First-principles data

AgSnBi (P-43m)
functional: BLYP
formation energy: 0.1 eV per atom

Bi$_{2}$Sb$_{4}$SeTe$_{8}$ (P3m1, no. 156)
functional: rev-vdW-DF2
formation energy: -0.2 eV per atom

Hf$_{6}$VCrMn$_{8}$ (I4/mmm, no. 139)
functional: r²SCAN
remark: doubtful
formation energy: 0.1 eV per atom

RuVO$_{3}$ (R$\bar{3}$, no. 148)
functional: GGA-PBEsol
formation energy: -1.6 eV per atom

Co3Ni3Pt2 (R3m)
functional: BEEF-vdW
formation energy: 0.1 eV per atom

MgSn$_{2}$Sb$_{2}$ (Cmc2$_{1}$, no. 36)
functional: PET-MAD-S 1.6 (machine-learned potential)
formation energy: 0.0 eV per atom

ZnSe (zinc(II) selenide) (Fm$\bar{3}$m, no. 225)
functional: r2SCAN+D3(BJ)
formation energy: -0.5 eV per atom
experiment: ZnSe (F-43m): formation enthalpy = -163 kJ/mol (298 K)

Si$_{5}$GeSn$_{4}$ (R3m, no. 160)
functional: LAK
remark: doubtful: it includes the strain energy of another functional's geometry
formation energy: 0.2 eV per atom